{"formula": "sapphire (aluminum(III) oxide)", "case": "copper interstitial defect, in the lowest form on its migration path", "xc": "DFT-HSE06", "remark": "not checked against measurements", "lowest principal value of the elastic dipole tensor for q = +1, EF = E_VBM (positive = expansive) [eV]": 11.1, "P2 (principal elastic dipole components ordered P1 ≤ P2 ≤ P3, positive = expansive), q = +1, EF = E_VBM [eV]": 11.1, "largest principal elastic dipole component, q = +1, Fermi level referenced to and set at the VBM (positive sign for lattice dilation) [eV]": 28.3}
{"formula": "4H-carborundum", "sg": "P6_3mc, no. 186", "case": "silver interstitial defect, in the lowest form on its migration path", "xc": "DFT-HSE06", "remark": "a rival form or path lies close; not checked against measurements", "lowest principal value of the elastic dipole tensor for q = +1, EF = E_VBM (positive = expansive) [eV]": 21.9, "P2 (principal elastic dipole components ordered P1 ≤ P2 ≤ P3, positive = expansive), q = +1, EF = E_VBM [eV]": 29.1, "largest principal elastic dipole component, q = +1, Fermi level referenced to and set at the VBM (positive sign for lattice dilation) [eV]": 29.1}
{"formula": "monoclinic hafnium(IV) oxide", "case": "tantalum substitutional on hafnium, in its lowest form at each charge", "xc": "DD-r²SCAN", "remark": "the supercell may bias an open shell's anisotropy; not checked against measurements", "algebraically smallest eigenvalue of Pij, the elastic dipole tensor, in the 0 charge state (positive if the crystal expands) [eV]": -4.8, "median of the three elastic dipole tensor eigenvalues for the defect with charge 0 (positive when the crystal tends to expand) [eV]": -2.0, "elastic dipole tensor, max. principal value (q = 0, > 0 for expansion) [eV]": 0.2}
{"formula": "Si (elemental silicon)", "case": "chromium interstitial defect adjacent to a substitutional carbon impurity, in its lowest form at each charge", "xc": "DFT-HSE06", "remark": "the pair may not be bound", "lowest principal value of the elastic dipole tensor for q = +1, EF = E_VBM (positive = expansive) [eV]": -11.2, "P2 (principal elastic dipole components ordered P1 ≤ P2 ≤ P3, positive = expansive), q = +1, EF = E_VBM [eV]": -8.4, "largest principal elastic dipole component, q = +1, Fermi level referenced to and set at the VBM (positive sign for lattice dilation) [eV]": -7.1}
{"formula": "GaN (gallium mononitride)", "case": "hydrogen interstitial defect adjacent to an arsenic substitutional on nitrogen, in its lowest form at each charge", "xc": "DD-r²SCAN", "remark": "not checked against measurements", "lowest principal value of the elastic dipole tensor for q = +1, EF = E_VBM (positive = expansive) [eV]": 21.0, "P2 (principal elastic dipole components ordered P1 ≤ P2 ≤ P3, positive = expansive), q = +1, EF = E_VBM [eV]": 29.9, "largest principal elastic dipole component, q = +1, Fermi level referenced to and set at the VBM (positive sign for lattice dilation) [eV]": 34.6}
{"formula": "beta-Si3N4", "sg": "P63/m", "case": "interstitial As, in the lowest form on its migration path", "xc": "DFT-r2SCAN", "remark": "not checked against measurements", "lowest principal value of the elastic dipole tensor for q = -1, EF = E_VBM (positive = expansive) [eV]": 8.1, "P2 (principal elastic dipole components ordered P1 ≤ P2 ≤ P3, positive = expansive), q = -1, EF = E_VBM [eV]": 9.2, "largest principal elastic dipole component, q = -1, Fermi level referenced to and set at the VBM (positive sign for lattice dilation) [eV]": 11.9}